DFT results

Within DFT (r2SCAN), W4MnSi2 (C2, no. 5) is found to have a volume of 14 Å^3/atom.
Within DFT (r2SCAN), ScGaHfO5 (P2/m, no. 10) is found to have a volume of 13 Å^3/atom.
Bi4As2S3 (P3m1, no. 156) was studied in r2SCAN+rVV10, where its volume equals 27 Å^3/atom.
Within r2SCAN+U, Fe4Mo2O9 (P-1, no. 2) is found to have a volume of 11 Å^3/atom.